DFT results

tetragonal Zn2CoY3 (space group P4/mmm) by WC => net magnetic moment 0.07 μB/atom